Benchmark for double perovskite Rb2NaInF6

Lattice constant a
- calculated, GGA-PBEsol: 8.678 Å
- calculated, r2SCAN meta-GGA: 8.65 Å
- calculated, HSE06 hybrid DFT: 8.749 Å
- experiment: 8.674 Å (cubic elpasolite)